Calculated properties

crystal & symmetry & case & method & ΔEf [eV] \\
\hline
tetragonal Cu1 Ti6 Zn1 & P4/mmm, tetragonal & neutral Cu_Zn center, 32-atom simulation cell, with respect to the elemental phases & PET-OMat-S (machine-learned potential) & 0.48 \\